First-principles data

Crystal; Space group; Case; Method; Result
tetragonal Pt2NI; P-4m2, No. 115; -; PBEsol; atomic volume 18 Å³/atom
rhombohedral Ge3Si5; R3m, No. 160; -; HSE06; calculated E_g 1.0 eV
Ga2AlSb3; C2/m; -; r2SCAN; atomic volume 23 Å³/atom
trigonal In5GaN6; P31m, No. 157; -; PET-OMAD-S (machine-learned potential); atomic volume 15 Å³/atom
orthorhombic Y3NbO7; Cmmm, No. 65; under 5 GPa; PET-MAD-S 1.6 (machine-learned potential); atomic volume 13 Å³/atom
tetragonal Li2ZnOSe; P4/mmm, No. 123; +2.4% [100] uniaxial strain; PBE; calculated E_g 0.2 eV
orthorhombic HfPtSi2; Pmc2_1, No. 26; -2.4% isotropic strain within the (010) plane; r2SCAN; "a 3.197 Å; cell length b 6.848 Å; c 5.892 Å; volumetric mass density 11.06 g cm⁻³; average nearest-neighbor distance ⟨d_NN⟩ 2.529 Å; shortest Pt–X distance (X in the first shell) 2.443 Å"
α-sodium cobalt oxide; -; -; PBEsol; atomic volume 9 Å³/atom